DFT results

Calculations on near-interface In_Al in an a-Al2O3/a-InGa3Zn2O8 stack (within a-Al2O3, 1.3 Å beyond interface 2, first shell of 4 O) with HSE (remark: one site in one model) yield a net spin magnetic moment in charge state 0 of 0.00 μB, an In–O bond length, the shortest bond of the In atom, in charge state 0 of 1.990 Å and an IAO-based partial atomic charge on In at total charge 0 of 1.25 e. Calculations on a near-interface V_In at the cation-terminated In0.5Ga0.5As(001)/Al2O3 interface (6.4 Å into the In0.5Ga0.5As from interface 2, the lower cation-terminated (001) face of In0.5Ga0.5As against Al2O3, at a site bonded to 4 As) with HSE (remark: one site in one model; the defect moves or rebonds away from this site) yield a net spin magnetic moment in charge state +1 of 0.00 μB and a shortest distance between As atoms on opposite sides of the vacancy, charge state +1 of 2.47 Å. With HSE, we obtain for the F-decorated V_O near the interface between SiO2 and the polar Al0.25Ga0.75N surfaces (1.0 Å on the a-SiO2 side of interface 1, Al0.25Ga0.75N(0001) metal face) (remark: one site in one model) a net spin magnetic moment in charge state -1 of 0.00 μB, a F–Si bond length, the shortest bond of the F atom, in charge state -1 of 1.736 Å and an IAO-based partial atomic charge on F at total charge -1 of -0.47 e. With HSE, we obtain for a complex of an O vacancy and 2 substitutional La (replacing 2 neighboring Hf) close to the amorphous HfO2/amorphous SiO2 interface (at a depth of 5.5 Å in amorphous HfO2 from interface 1) (remark: one site in one model) a net spin magnetic moment in charge state -2 of 0.00 μB. With HSE, we obtain for a Si vacancy with added H near the interface of SiO2 on Si(001) (model 2) (2.7 Å into the Si from interface 1) (remark: one site in one model) a net spin magnetic moment in charge state 0 of 1 μB, a H–Si bond length, the shortest bond of the H atom, in charge state 0 of 1.505 Å, an IAO-based partial atomic charge on H at total charge 0 of -0.09 e and a maximum Hirshfeld spin moment on a single atom (Si), charge state 0 of 0.46 μB. Calculations on a near-interface V_Ga for SiO2 on polar-face GaN (6.0 Å into GaN from interface 1, Ga-polarity (0001) face of GaN touching SiO2, 4 bonds to N) with HSE (remark: one site in one model) yield a net spin magnetic moment in charge state 0 of 3 μB, a shortest distance between N atoms on opposite sides of the vacancy, charge state 0 of 3.31 Å and a maximum Hirshfeld spin moment on a single atom (N), charge state 0 of 0.68 μB. Calculations on near-interface Zn_Hf in an a-HfO2/a-In3GaZn2O8 stack (within a-In3GaZn2O8, 0.1 Å beyond interface 1, first shell of 6 O) with HSE (remark: one site in one model) yield a net spin magnetic moment in charge state -2 of 0.00 μB, a Zn–O bond length, the shortest bond of the Zn atom, in charge state -2 of 1.993 Å and an IAO-based partial atomic charge on Zn at total charge -2 of 1.52 e. Calculations on the Si vacancy near the interface of a SiO2 layer on 4H-SiC(1-100) (1.0 Å from interface 1 inside the 4H-SiC, coordinated by 3 C and 1 O) with HSE (remark: one site in one model; the defect moves or rebonds away from this site) yield a net spin magnetic moment in charge state 0 of 0.00 μB and a shortest distance between C atoms on opposite sides of the vacancy, charge state 0 of 1.48 Å. With HSE, we obtain for interstitial H near the interface of nitrided SiO2 on Si0.75Ge0.25(110) strained to Si (on the a-SiO2 side, 0.5 Å from interface 1, bonds: 1 N at charge +1, 1 Si at charge -1) (remark: one site in one model; the H stays a proton, with its electrons on the stack's own atoms) a net spin magnetic moment in charge state 0 of 1 μB, a H–N bond length, the shortest bond of the H atom, in charge state 0 of 1.012 Å, an IAO-based partial atomic charge on H at total charge 0 of 0.31 e and a maximum Hirshfeld spin moment on a single atom (Si), charge state 0 of 0.40 μB. With HSE, we obtain for N on O's site with added F near the interface of amorphous HfO2 on amorphous In2O3 (0.6 Å into the amorphous In2O3 from interface 1) (remark: one site in one model; its depth differs with its charge) a net spin magnetic moment in charge state 0 of 0.00 μB. Calculations on a Si dangling bond (backed by three N) with the Si replaced by As, near the interface of Si3N4 on the polar faces of GaN (amorphous Si3N4 on GaN(000-1) (N face), interface no. 2, 1.0 Å from the interface into the Si3N4) with HSE (remark: one site in one model) yield a net spin magnetic moment in charge state -2 of 0.00 μB, an As–N bond length, the shortest bond of the As atom, in charge state -2 of 1.957 Å and an IAO-based partial atomic charge on As at total charge -2 of 0.20 e. With HSE, we obtain for interstitial H near the interface of orthorhombic Hf0.5Zr0.5O2(100) on amorphous SiO2 (2.3 Å into the orthorhombic Hf0.5Zr0.5O2 from interface 1, bonded to 1 O at charge +1, bonded to 1 Si at charge -1) (remark: one site in one model; its depth differs with its charge) a net spin magnetic moment in charge state -1 of 0.00 μB, a H–Si bond length, the shortest bond of the H atom, in charge state -1 of 1.479 Å and an IAO-based partial atomic charge on H at total charge -1 of -0.17 e.